Simulation summary

HfK2Br5I in I4mm, #107; TASK (remark: doubtful); electron band mass 1.37 m_e
ULi3O4 in Pmmm, #47; DFT-r2SCAN (remark: doubtful: it includes the strain energy of another functional's geometry); relative energy vs. I4/mmm ordering 189.7 meV/atom
BiEu2Sb2 in Immm, #71, -1% uniaxial strain along [010]; BEEF-vdW; DOS within ~0.2 eV of EF 1.176 states/eV per atom; spin polarisation near the Fermi level 69.57 %; highest spin moment of any atom 6.579 μ_B
SrGe3Te4 in Pm; DFT-PBEsol; electron band mass 0.24 m_e